DFT results

The (011̄3) surface of K₂H (P3̄m1, No. 164) was studied in r²SCAN, where its E_vac − E_F equals 2.2 eV.